Compound  Space group  Case  Theory  Remark  Result
C2 Co1 Lu1  Amm2  cell setting with a < b < c  r2SCAN + Boltzmann transport with electron-phonon scattering  this method missed its lab check on Hall coefficients for a constant mean free path; so anisotropic that a polycrystal's value can lie far from the mean  ordinary weak-field Hall coefficient at 295 K (negative if electron-like) (field along a) 5.51 ×10⁻¹⁰ m³/C; ordinary weak-field Hall coefficient at 295 K (negative if electron-like) (field along b) -0.031 ×10⁻¹⁰ m³/C; ordinary weak-field Hall coefficient at 295 K (negative if electron-like) (field along c) -4.71 ×10⁻¹⁰ m³/C; ordinary weak-field Hall coefficient at 295 K (negative if electron-like) (averaged over directions) 0.257 ×10⁻¹⁰ m³/C
In1 Ni2 Zr2  P4/mbm  structure optimized with r2SCAN  HSE06 + Boltzmann transport with a constant mean free path  the same calculation in r2SCAN missed its lab check; so anisotropic that a polycrystal's value can lie far from the mean  ordinary weak-field Hall coefficient at 295 K (negative if electron-like) (field along a) 1.44 ×10⁻¹⁰ m³/C; ordinary weak-field Hall coefficient at 295 K (negative if electron-like) (field along c) 10.9 ×10⁻¹⁰ m³/C; ordinary weak-field Hall coefficient at 295 K (negative if electron-like) (averaged over directions) 4.61 ×10⁻¹⁰ m³/C
ZrOsGe  P-62m  r2SCAN structure  r2SCAN + SOC + Boltzmann transport with a constant relaxation time  the same calculation in r2SCAN missed its lab check on Hall coefficients for a constant mean free path; a component's sign depends on the scattering that is assumed; so anisotropic that a polycrystal's value can lie far from the mean  ordinary weak-field Hall coefficient at 295 K (negative if electron-like) (field along a) 0.276 ×10⁻¹⁰ m³/C; ordinary weak-field Hall coefficient at 295 K (negative if electron-like) (field along c) -14.8 ×10⁻¹⁰ m³/C; ordinary weak-field Hall coefficient at 295 K (negative if electron-like) (averaged over directions) -4.75 ×10⁻¹⁰ m³/C
I2 La1  I4/mmm  structure optimized with r2SCAN  HSE06 + Boltzmann transport with a constant relaxation time  the same calculation in r2SCAN missed its lab check on Hall coefficients for a constant mean free path; without dispersion, so weakly bound layers or chains may lie too far apart; the mean Hall coefficient's sign depends on the scattering that is assumed; so anisotropic that a polycrystal's value can lie far from the mean; numerically unsure, as it hardly conducts in one direction  ordinary weak-field Hall coefficient at 295 K (negative if electron-like) (field along a) -4.58 ×10⁻¹⁰ m³/C; ordinary weak-field Hall coefficient at 295 K (negative if electron-like) (field along c) 7.79 ×10⁻¹⁰ m³/C; ordinary weak-field Hall coefficient at 295 K (negative if electron-like) (averaged over directions) -0.455 ×10⁻¹⁰ m³/C